First-principles data

According to optB86b-vdW, In2TiO5 (indium titanate) (C2/m) has a ΔEf of -2.07 eV atom⁻¹.

At the DFT-r2SCAN level, Be2B (diberyllium boride) (P4/nmm) shows a ΔEf of 0.22 eV atom⁻¹. Experiment gives Be2B (Fm-3m) a formation enthalpy of -16.7 kcal/mol, or -0.241 eV/atom (298 K).

According to DFT-r2SCAN, Li2CdSb (Fm-3m) has a ΔEf of -0.44 eV atom⁻¹.

At the DFT-r2SCAN level, MgBeC (P4/nmm) shows a ΔEf of 0.04 eV atom⁻¹.

According to DFT-r2SCAN, K3Ca2SbO6 (C2/m) has a ΔEf of -2.26 eV atom⁻¹.

At the DFT-r2SCAN level, chalcopyrite magnesium silicon arsenide shows a ΔEf of -0.42 eV atom⁻¹.

At the DFT-r2SCAN level, Ga6Ge2SiS3 (P3m1) shows a ΔEf of -0.27 eV atom⁻¹.

At the DFT-r2SCAN level, Li2ZrTe3 (C2/m) shows a ΔEf of -1.10 eV atom⁻¹.

At the DFT-r2SCAN level, Ru3Rh3Ge8 (I-4) shows a ΔEf of -0.38 eV atom⁻¹.

At the r2SCAN+rVV10 level, ZrOI2 (Immm) shows a ΔEf of -1.92 eV atom⁻¹.

At the r2SCAN+rVV10 level, BaSr2As14 (P21/c) shows a ΔEf of -0.52 eV atom⁻¹.

According to r2SCAN+rVV10, Mo4O11I2 (C2) has a ΔEf of -1.82 eV atom⁻¹.

According to DFT-r2SCAN, Cu4Zr3Te8 (P3m1) has a ΔEf of -0.55 eV atom⁻¹.

According to DFT-r2SCAN, MgHgPb (F-43m) has a ΔEf of 0.05 eV atom⁻¹.

According to DFT-r2SCAN, Li4Al2Si (R-3m) has a ΔEf of -0.05 eV atom⁻¹.

At the r2SCAN+rVV10 level, Cs2SnICl5 (I4mm) shows a ΔEf of -1.73 eV atom⁻¹.